Calculated properties

Q: What does r²SCAN+rVV10 give for the (110) surface of Ag2SeO4 in Fddd?
A: The E_surf is 0.6 J m⁻².

Task: estimate the r²SCAN+rVV10 result for Mn3NaSe6 in P-3m1.
Answer: magnetic moment 1.0 μ_B/atom

Task: estimate the DFT-r2SCAN result for a (310)-oriented Ta2Si surface in I4/mcm.
Answer: E_surf 3.1 J m⁻²

Task: estimate the DFT-r2SCAN result for ScAgBa2O4 in P4/mmm.
Answer: magnetic moment 0.0 μ_B/atom